AgAlO2(10-10)/InGaSb2(112) [zincblende (110)] interface
functional: r²SCAN+rVV10
work of separation W_sep: 0.899 J m⁻²
minimum distance across the interface d_min: 1.87 Å
interface dipole potential: -0.287 eV

Au(111) coating on baddeleyite-structured ZrO2(−111)
functional: r²SCAN+rVV10
remark: this method failed a lab check: a work of adhesion's change between two substrates
work of separation W_sep: 0.760 J m⁻²
work of adhesion Wad (at most 2γ_metal): 0.756 J m⁻²
contact angle: 112 deg

Cmcm Zr3AlN(001) on I-42m Cu2ZnSiTe4(001)
functional: r²SCAN+rVV10
minimum distance across the interface d_min: 2.66 Å
interface dipole potential: -0.914 eV

Ta(100)/monoclinic BiVO4(010) interface
functional: r²SCAN+rVV10
remark: this method failed a lab check: work of separation
work of separation W_sep: 3.40 J m⁻²

LaNbO4(010)/HfSiO4(110) interface
functional: r²SCAN+rVV10
work of separation W_sep: 0.998 J m⁻²
minimum distance across the interface d_min: 2.03 Å
interface dipole potential: -0.717 eV

AuSn4(010)/BaZrN2(001) interface
functional: r²SCAN+rVV10
minimum distance across the interface d_min: 2.14 Å
interface dipole potential: 2.03 eV

BaAu2P4(001)/rhombohedral InSe(0001) interface
functional: r²SCAN+rVV10
minimum distance across the interface d_min: 3.30 Å

BaCu4S3(010)/NdOCl(001) interface
functional: r²SCAN+rVV10
work of separation W_sep: 0.319 J m⁻²
minimum distance across the interface d_min: 3.08 Å
interface dipole potential: -0.162 eV